HSE06@PBE gives the GeSi5(11-20) surface (space group P3m1, #156) (hydrogen-terminated film, 3.9 Å thick) an EA of 2.6 eV.
DFT (LDA) predicts that the Ga2AlPAs2(010) surface (space group Imm2, #44) (slab thickness = 6.0 Å) has an ionisation energy of 5.5 eV.
PET-OMAD-S (machine-learned potential) gives a neutral Pt self-interstitial in PtGe2 (platinum digermanide) (space group Pnnm, #58) (24-atom cell, Pt-rich growth conditions) a defect formation energy of 0.9 eV.
DFT-PBEsol gives the ThCu2Ge2(100) surface (space group I4/mmm, #139) (slab thickness = 6.2 Å) a work function φ of 4.3 eV.
DFT-r2SCAN gives KLiTa2O6 (space group R3, #146) a calculated widest DOS gap near the Fermi level EF of 3.464 eV and a calculated gap between the highest occupied and lowest unoccupied levels of 3.464 eV.
r2SCAN+D3(BJ)-ATM predicts that the wurtzite indium monophosphide(11-20) surface (slab thickness = 8.4 Å) has an EA of 3.7 eV. Experiment gives InP (F-43m) an electron affinity of 4.38 eV (p-type).
DFT-PBE gives N-site C (site 3 of 4) in In5AlN6 (space group R3, #146) (site fraction 1/12) (remark: doubtful: the moment doesn't fit the electron count, so bands are partly filled on this k-mesh) a calculated gap between the highest occupied and lowest unoccupied levels of 0.000 eV.
DFT-PBEsol gives the ScNbSiGe(010) surface (space group Pmc21, #26) (slab thickness = 10.4 Å) a calculated band-gap energy of 0.0 eV.